First-principles data

At the HSE06 + Boltzmann transport with a constant mean free path level, TiCr2 in Fd-3m (r2SCAN structure) (remark: not checked against measurements) shows an orbital MR (B ⊥ I, Bλ = 100 T nm, three-axis average) of 0.46 %, an orbital MR (B ⊥ I, Bλ = 1000 T nm, three-axis average) of 21 %, an orbital Δρ/ρ (B ∥ I, three-axis average, Bℓ = 100 T nm) of 0.087 % and an orbital Δρ/ρ (B ∥ I, three-axis average, Bℓ = 1000 T nm) of 3.3 %.
According to HSE06 + Boltzmann transport with a constant mean free path, Ga₂InAu₂ in P6₃/mmc, hexagonal (r2SCAN-optimized geometry) (remark: not checked against measurements) has an orbital MR (B ⊥ I, Bλ = 100 T nm, three-axis average) of 1.8 %, an orbital MR (B ⊥ I, Bλ = 1000 T nm, three-axis average) of 42 %, an orbital Δρ/ρ (B ∥ I, three-axis average, Bℓ = 100 T nm) of 0.63 % and an orbital Δρ/ρ (B ∥ I, three-axis average, Bℓ = 1000 T nm) of 11 %.
According to r²SCAN + Boltzmann transport with a constant mean free path, HgY in Pm-3m, cubic (r2SCAN-optimized geometry) (remark: not checked against measurements) has an orbital MR (B ⊥ I, Bλ = 100 T nm, three-axis average) of 1.0 %, an orbital MR (B ⊥ I, Bλ = 1000 T nm, three-axis average) of 23 %, an orbital Δρ/ρ (B ∥ I, three-axis average, Bℓ = 100 T nm) of 0.20 % and an orbital Δρ/ρ (B ∥ I, three-axis average, Bℓ = 1000 T nm) of 4.4 %.
At the PBEsol + Boltzmann transport with a constant mean free path level, Ti2Be17 in R-3m (r2SCAN structure) (remark: not checked against measurements) shows an orbital MR (B ⊥ I, Bλ = 100 T nm, three-axis average) of 2.9 %, an orbital MR (B ⊥ I, Bλ = 1000 T nm, three-axis average) of 58 %, an orbital Δρ/ρ (B ∥ I, three-axis average, Bℓ = 100 T nm) of 1.5 % and an orbital Δρ/ρ (B ∥ I, three-axis average, Bℓ = 1000 T nm) of 27 %.
At the LAK + Boltzmann transport with a constant mean free path level, Al₂CuIr in Cmme, orthorhombic (r2SCAN-relaxed structure, a < c < b) (remark: not checked against measurements) shows an orbital MR (B ⊥ I, Bλ = 100 T nm, three-axis average) of 0.79 %, an orbital MR (B ⊥ I, Bλ = 1000 T nm, three-axis average) of 44 %, an orbital Δρ/ρ (B ∥ I, three-axis average, Bℓ = 100 T nm) of 0.32 % and an orbital Δρ/ρ (B ∥ I, three-axis average, Bℓ = 1000 T nm) of 7.1 %.
According to PBEsol + Boltzmann transport with a constant mean free path, YAgSb2 in P4/nmm (r2SCAN structure) (remark: not checked against measurements) has an orbital MR (B ⊥ I, Bλ = 100 T nm, three-axis average) of 3.9 %, an orbital MR (B ⊥ I, Bλ = 1000 T nm, three-axis average) of 100 %, an orbital Δρ/ρ (B ∥ I, three-axis average, Bℓ = 100 T nm) of 2.5 % and an orbital Δρ/ρ (B ∥ I, three-axis average, Bℓ = 1000 T nm) of 34 %.
At the PBEsol + Boltzmann transport with a constant mean free path level, hexagonal ZrBaSe₃ (r2SCAN-optimized geometry) (remark: not checked against measurements; without dispersion, so weakly bound layers or chains may lie too far apart; its Fermi surface is small, so slight doping could change this greatly; it has a gap, or nearly one, in some functional, so may be no metal) shows an orbital MR (B ⊥ I, Bλ = 100 T nm, three-axis average) of 6.9 %, an orbital MR (B ⊥ I, Bλ = 1000 T nm, three-axis average) of 150 %, an orbital Δρ/ρ (B ∥ I, three-axis average, Bℓ = 100 T nm) of 2.5 % and an orbital Δρ/ρ (B ∥ I, three-axis average, Bℓ = 1000 T nm) of 21 %.
At the LAK + Boltzmann transport with a constant mean free path level, Sc3RhC4 in Immm (r2SCAN structure, axes a < b < c) (remark: not checked against measurements; the lattice has imaginary phonons at 295 K in one or more functionals) shows an orbital MR (B ⊥ I, Bλ = 100 T nm, three-axis average) of 0.64 %, an orbital MR (B ⊥ I, Bλ = 1000 T nm, three-axis average) of 26 %, an orbital Δρ/ρ (B ∥ I, three-axis average, Bℓ = 100 T nm) of 0.17 % and an orbital Δρ/ρ (B ∥ I, three-axis average, Bℓ = 1000 T nm) of 4.1 %.
At the PBEsol + Boltzmann transport with a constant mean free path level, gamma-AlTi in P4/mmm, tetragonal (r2SCAN-optimized geometry) (remark: not checked against measurements) shows an orbital MR (B ⊥ I, Bλ = 100 T nm, three-axis average) of 0.68 %, an orbital MR (B ⊥ I, Bλ = 1000 T nm, three-axis average) of 21 %, an orbital Δρ/ρ (B ∥ I, three-axis average, Bℓ = 100 T nm) of 0.35 % and an orbital Δρ/ρ (B ∥ I, three-axis average, Bℓ = 1000 T nm) of 11 %.
According to r²SCAN with spin–orbit coupling + Boltzmann transport with a constant mean free path, Tl₅Sr₃ in Cmcm, orthorhombic (relaxed using the r2SCAN functional, b the shortest axis and c the longest) (remark: not checked against measurements) has an orbital MR (B ⊥ I, Bλ = 100 T nm, three-axis average) of 4.0 %, an orbital MR (B ⊥ I, Bλ = 1000 T nm, three-axis average) of 84 %, an orbital Δρ/ρ (B ∥ I, three-axis average, Bℓ = 100 T nm) of 1.4 % and an orbital Δρ/ρ (B ∥ I, three-axis average, Bℓ = 1000 T nm) of 28 %.
According to LAK + Boltzmann transport with a constant mean free path, BiPbPd₂ in Cm, monoclinic (structure optimized with r2SCAN, axes chosen so that b > a > c) (remark: not checked against measurements) has an orbital MR (B ⊥ I, Bλ = 100 T nm, three-axis average) of 2.7 %, an orbital MR (B ⊥ I, Bλ = 1000 T nm, three-axis average) of 54 %, an orbital Δρ/ρ (B ∥ I, three-axis average, Bℓ = 100 T nm) of 1.3 % and an orbital Δρ/ρ (B ∥ I, three-axis average, Bℓ = 1000 T nm) of 25 %.
According to r²SCAN with spin–orbit coupling + Boltzmann transport with a constant mean free path, AuLaSb₂ in P4/nmm, tetragonal (r2SCAN-optimized geometry) (remark: not checked against measurements; without dispersion, so weakly bound layers or chains may lie too far apart) has an orbital MR (B ⊥ I, Bλ = 100 T nm, three-axis average) of 2.0 %, an orbital MR (B ⊥ I, Bλ = 1000 T nm, three-axis average) of 61 %, an orbital Δρ/ρ (B ∥ I, three-axis average, Bℓ = 100 T nm) of 0.99 % and an orbital Δρ/ρ (B ∥ I, three-axis average, Bℓ = 1000 T nm) of 13 %.
According to PBEsol + Boltzmann transport with a constant mean free path, Sn₅Sr₃ in Cmcm, orthorhombic (relaxed using the r2SCAN functional, b the shortest axis and c the longest) (remark: not checked against measurements) has an orbital MR (B ⊥ I, Bλ = 100 T nm, three-axis average) of 3.7 %, an orbital MR (B ⊥ I, Bλ = 1000 T nm, three-axis average) of 88 %, an orbital Δρ/ρ (B ∥ I, three-axis average, Bℓ = 100 T nm) of 2.0 % and an orbital Δρ/ρ (B ∥ I, three-axis average, Bℓ = 1000 T nm) of 36 %.
According to r²SCAN + Boltzmann transport with a constant mean free path, NiMoP₈ in P-31c, trigonal (r2SCAN-optimized geometry) (remark: not checked against measurements) has an orbital MR (B ⊥ I, Bλ = 100 T nm, three-axis average) of 5.6 %, an orbital MR (B ⊥ I, Bλ = 1000 T nm, three-axis average) of 140 %, an orbital Δρ/ρ (B ∥ I, three-axis average, Bℓ = 100 T nm) of 3.0 % and an orbital Δρ/ρ (B ∥ I, three-axis average, Bℓ = 1000 T nm) of 44 %.
At the LAK + Boltzmann transport with a constant mean free path level, NiPdTe in Pnma (r2SCAN structure, axes b < c < a) (remark: not checked against measurements) shows an orbital MR (B ⊥ I, Bλ = 100 T nm, three-axis average) of 2.5 %, an orbital MR (B ⊥ I, Bλ = 1000 T nm, three-axis average) of 49 %, an orbital Δρ/ρ (B ∥ I, three-axis average, Bℓ = 100 T nm) of 1.9 % and an orbital Δρ/ρ (B ∥ I, three-axis average, Bℓ = 1000 T nm) of 32 %.
At the LAK + Boltzmann transport with a constant mean free path level, La₂C₂Cl in C2/c, monoclinic (structure optimized with r2SCAN, axes chosen so that a > c > b) (remark: not checked against measurements) shows an orbital MR (B ⊥ I, Bλ = 100 T nm, three-axis average) of 1.2 %, an orbital MR (B ⊥ I, Bλ = 1000 T nm, three-axis average) of 39 %, an orbital Δρ/ρ (B ∥ I, three-axis average, Bℓ = 100 T nm) of 1.4 % and an orbital Δρ/ρ (B ∥ I, three-axis average, Bℓ = 1000 T nm) of 37 %.
According to r²SCAN + Boltzmann transport with a constant mean free path, LaNi2B2C in I4/mmm (r2SCAN structure) (remark: not checked against measurements) has an orbital MR (B ⊥ I, Bλ = 100 T nm, three-axis average) of 0.64 %, an orbital MR (B ⊥ I, Bλ = 1000 T nm, three-axis average) of 21 %, an orbital Δρ/ρ (B ∥ I, three-axis average, Bℓ = 100 T nm) of 0.38 % and an orbital Δρ/ρ (B ∥ I, three-axis average, Bℓ = 1000 T nm) of 13 %.
According to r²SCAN + Boltzmann transport with a constant mean free path, hexagonal Laves phase Cr₂Ta (r2SCAN-optimized geometry) (remark: not checked against measurements) has an orbital MR (B ⊥ I, Bλ = 100 T nm, three-axis average) of 1.2 %, an orbital MR (B ⊥ I, Bλ = 1000 T nm, three-axis average) of 29 %, an orbital Δρ/ρ (B ∥ I, three-axis average, Bℓ = 100 T nm) of 0.38 % and an orbital Δρ/ρ (B ∥ I, three-axis average, Bℓ = 1000 T nm) of 7.0 %.
At the PBEsol + Boltzmann transport with a constant mean free path level, ThCr2Si2-type Pd₂LaAs₂ (r2SCAN-optimized geometry) (remark: not checked against measurements) shows an orbital MR (B ⊥ I, Bλ = 100 T nm, three-axis average) of 1.0 %, an orbital MR (B ⊥ I, Bλ = 1000 T nm, three-axis average) of 25 %, an orbital Δρ/ρ (B ∥ I, three-axis average, Bℓ = 100 T nm) of 0.63 % and an orbital Δρ/ρ (B ∥ I, three-axis average, Bℓ = 1000 T nm) of 14 %.
According to PBEsol + Boltzmann transport with a constant mean free path, Cu₂Bi₂YO₄Se₂ in I4/mmm, tetragonal (r2SCAN-optimized geometry) (remark: not checked against measurements) has an orbital MR (B ⊥ I, Bλ = 100 T nm, three-axis average) of 2.0 %, an orbital MR (B ⊥ I, Bλ = 1000 T nm, three-axis average) of 54 %, an orbital Δρ/ρ (B ∥ I, three-axis average, Bℓ = 100 T nm) of 0.60 % and an orbital Δρ/ρ (B ∥ I, three-axis average, Bℓ = 1000 T nm) of 8.4 %.
At the PBEsol + Boltzmann transport with a constant mean free path level, Pb₂Rh in I4/mcm, tetragonal (r2SCAN-optimized geometry) (remark: not checked against measurements) shows an orbital MR (B ⊥ I, Bλ = 100 T nm, three-axis average) of 3.1 %, an orbital MR (B ⊥ I, Bλ = 1000 T nm, three-axis average) of 70 %, an orbital Δρ/ρ (B ∥ I, three-axis average, Bℓ = 100 T nm) of 1.6 % and an orbital Δρ/ρ (B ∥ I, three-axis average, Bℓ = 1000 T nm) of 27 %.
At the HSE06 + Boltzmann transport with a constant mean free path level, Ni3In2S2 in R-3m (r2SCAN structure) (remark: not checked against measurements) shows an orbital MR (B ⊥ I, Bλ = 100 T nm, three-axis average) of 2.3 %, an orbital MR (B ⊥ I, Bλ = 1000 T nm, three-axis average) of 57 %, an orbital Δρ/ρ (B ∥ I, three-axis average, Bℓ = 100 T nm) of 1.9 % and an orbital Δρ/ρ (B ∥ I, three-axis average, Bℓ = 1000 T nm) of 38 %.
According to LAK + Boltzmann transport with a constant mean free path, L12 Pt₃Y in Pm-3m, cubic (r2SCAN-optimized geometry) (remark: not checked against measurements) has an orbital MR (B ⊥ I, Bλ = 100 T nm, three-axis average) of 0.92 %, an orbital MR (B ⊥ I, Bλ = 1000 T nm, three-axis average) of 26 %, an orbital Δρ/ρ (B ∥ I, three-axis average, Bℓ = 100 T nm) of 0.55 % and an orbital Δρ/ρ (B ∥ I, three-axis average, Bℓ = 1000 T nm) of 24 %.
At the r²SCAN + Boltzmann transport with a constant mean free path level, Nb₅Sb₄ in I4/m, tetragonal (r2SCAN-optimized geometry) (remark: not checked against measurements) shows an orbital MR (B ⊥ I, Bλ = 100 T nm, three-axis average) of 3.6 %, an orbital MR (B ⊥ I, Bλ = 1000 T nm, three-axis average) of 93 %, an orbital Δρ/ρ (B ∥ I, three-axis average, Bℓ = 100 T nm) of 3.0 % and an orbital Δρ/ρ (B ∥ I, three-axis average, Bℓ = 1000 T nm) of 59 %.